Computed values

According to r2SCAN+rVV10, the reaction O-H* + (O)2Ta(NMe2)3* → (O)3Ta(NMe2)2* + HNMe2 (later ligand exchange; following O-H* + Ta(NMe2)5 → O-Ta(NMe2)4* + HNMe2 and then O-H* + O-Ta(NMe2)4* → (O)2Ta(NMe2)3* + HNMe2; the grafted Ta is bonded to two O of the surface) on OH-covered a-SiO2 with 4.1 OH sites per nm² (in-plane supercell area of 1.45 nm²) (remark: one patch of a glass that a learned potential made) has a length of the new Ta-O bond in the product of 2.05 Å.